Calculated properties

[rev-vdW-DF2] CH3CHOH adsorbate on Mo(110) precovered with acetylacetonate (acac) at an areal density of 2.3 nm⁻², 1.75 nm² cell, acac: acetylacetonate (remark: the layer has a lower arrangement that the search missed): d_O–H of the adsorbed species = 0.98 Å